DFT results

We ran DFT-HSE06 on MgAgSn (110) (F$\bar{4}$3m, no. 216) (13.7 Å thick layer) (remark: doubtful: it includes the strain energy of another functional's geometry) and found that its γ$_{surf}$ is 0.82 J/m2.
When the (100) surface of UCuPO (P4/nmm) (7.4 Å film) is calculated with DFT-r2SCAN (remark: doubtful: it includes the strain energy of another functional's geometry), the γ$_{surf}$ is 1.17 J/m2.